Simulation summary

La$_{2}$InBi$_{5}$ (Cmmm, #65), Pb$_{\mathrm{In}}$, 1 of 4 replaced / HISS / DOS within ~0.4 eV of E$_{F}$ 0.455 states/eV per atom
Sc$_{6}$GeSe$_{2}$S$_{3}$ (010) (C2/m, #12), film 5.6 angstroms in thickness / PET-OMat-S (machine-learned potential) / surface energy σ 0.86 J m⁻²
Zr4Co7Ge6 (Im-3m), Cd substituting for Zr, 1 in 8 / DFT-PBEsol / DOS within ~0.4 eV of E$_{F}$ 0.503 states/eV per atom
LiH$_{2}$OCl (Pmma, #51) / DD-RSH-CAM / calculated maximum bandgap in the neighbourhood of the Fermi energy 9.139 eV / calculated energy gap between occupied and unoccupied states 9.139 eV
LiZnCl3 (Cmc21), sheet, 1 layer / HSE03 / calculated bandgap energy 6.03 eV
Ti$_{3}$Te$_{4}$ (110) (C2/m, #12), film 3.6 angstroms in thickness / DFT-HSE06 (remark: doubtful) / calculated smallest valence-to-conduction band gap at the same k-point 0.437 eV
Ba$_{2}$Ti$_{6}$O$_{13}$ (C2/m, #12) / DFT-HSE06 / DOS within ~0.4 eV of E$_{F}$ 0.087 states/eV per atom
Mg$_{6}$La$_{3}$Zn$_{3}$AsP$_{8}$ (P$\bar{6}$2m, #189), middle pair / DFT-PBEsol / defect pairing energy (negative when pairing is favourable) 0.000 eV
VPdAu (I4mm, #107) / r²SCAN+D3(BJ) (remark: doubtful: it includes the strain energy of another functional's geometry) / E$_{form}$ -0.14 eV/atom
HgGe$_{2}$S$_{2}$ (11$\bar{2}$0) (R$\bar{3}$m, #166), film 5.4 angstroms in thickness / DFT-PBEsol / IP 5.14 eV
VW$_{3}$CN$_{3}$ (11$\bar{2}$0) (P3m1, #156), film 5.7 angstroms in thickness / DFT-r2SCAN / surface energy σ 2.71 J m⁻²
Heusler NbCo2Al (Fm-3m) / LAK / total magnetic moment per atom 0.50 μ_B/atom [lab value: saturation moment per atom 0.338 μB (at 4.2 or 5 K)]
clinopyroxene CaZnGe$_{2}$O$_{6}$ (001), film 10.5 angstroms in thickness / DFT-HSE06 / surface energy σ 0.82 J m⁻²
KNa$_{2}$SbCl$_{6}$ (R3, #146), V$_{\mathrm{Cl}}^{0}$ (4-fold site), periodic cell with 30 atoms / DFT-r2SCAN / net magnetic moment of the simulation cell (spin only) 1 μB / maximum spin magnetic moment on a single atom 0.358 μB
TaCu$_{3}$Zn$_{2}$ (P4/mmm, #123), V$_{\mathrm{Zn}}^{0}$, periodic cell with 24 atoms / r²SCAN+SOC / DOS within ~0.4 eV of E$_{F}$ 0.459 states/eV per atom
CuMo15N16 (P3m1) / DFT-r2SCAN / DOS within ~0.4 eV of E$_{F}$ 0.401 states/eV per atom